{"compound": "Ge", "system": "Si_Ge–O_i complex, defect charge 0, lattice constants taken from experiment", "method": "r²SCAN", "Bader charge of Ge (one atom 2.5 Å from the defect's centre, the lower in value of 2 sorts there) [e]": -0.10, "Bader charge of Ge (one atom 2.5 Å from the defect's centre, the higher in value of 2 sorts there) [e]": 0.55, "Bader charge of Ge (mean over 2 atoms 2.8 Å from the defect's centre) [e]": -0.14, "Bader charge of Ge (one atom 3.7 Å from the defect's centre) [e]": 0.01, "Bader charge of Ge (mean over 3 atoms 3.8 Å from the defect's centre) [e]": 0.00, "Bader charge of Ge (one atom 3.9 Å from the defect's centre) [e]": -0.03}